PBE0-D3(BJ)//ωB97X-D3(BJ) predicts that the gas-phase ligand exchange PtH2F4 + SiH4 → PtH3F3 + SiH3F (remark: not checked against measurements; a species has a lower, rearranged form; strong spin-orbit coupling is left out) has a ΔH of reaction at 298 K of 104.8 kJ/mol.

ωB97M-V//ωB97X-D3(BJ) gives the gas-phase oxidative addition Ru(CH2CHCH2)2 + HI → RuH(CH2CHCH2)2I (remark: this method missed its lab check on transition metals' reaction enthalpies; a species has a lower, rearranged form) a ΔH of reaction at 298 K of -163.4 kJ/mol, a Δ_rG(100 °C, 1 bar) of -107.2 kJ/mol, a Δ_rG(200 °C, 1 bar) of -91.7 kJ/mol, a Δ_rG(300 °C, 1 bar) of -76.1 kJ/mol and a Δ_rG(400 °C, 1 bar) of -60.5 kJ/mol.

ωB97M-V//ωB97X-D3(BJ) predicts that the gas-phase reaction Al(CH3CH(CH3)O)(CH3)2 + CH3SH → Al(CH3S)(CH3)2 + CH3CH(CH3)OH has a ΔH of reaction at 298 K of 35.3 kJ/mol, a Δ_rG(100 °C, 1 bar) of 34.4 kJ/mol, a Δ_rG(200 °C, 1 bar) of 33.7 kJ/mol, a Δ_rG(300 °C, 1 bar) of 33.0 kJ/mol and a Δ_rG(400 °C, 1 bar) of 32.2 kJ/mol.

PW6B95-D3(BJ)//ωB97X-D3(BJ) predicts that gas-phase ligand exchange between HfH2Cl2 and AlH3 to form HfH3Cl and AlH2Cl (remark: not checked against measurements) has a ΔH of reaction at 298 K of 56.9 kJ/mol.